First-principles data

We ran r2SCAN+rVV10 on HfO₂ in the centrosymmetric orthorhombic Pbcn structure with lanthanum and scandium substituting for 3.12% and 3.12% of the cations, respectively, and charge-balancing vacancies at 1.56% of the oxygen positions (stress-free, one quasi-random Hf30LaScO63 cell) and found that its volume per cation site is 36.30 Å³.
We ran r2SCAN+rVV10 on MoO2Cl2 adsorbed on a full inhibitor layer of hexamethyldisilazane (bound by SiMe3(NHSiMe3) → SiC3H10N* + SiC3H9*; 1.3 per nm²) on Mo(110) (clean surface) (1.54 nm² cell) (remark: not checked against measurements; the adsorbed precursor is ionized, so this holds only at about one per cell) and found that its molecular adsorption energy (negative if bound) is -0.61 eV.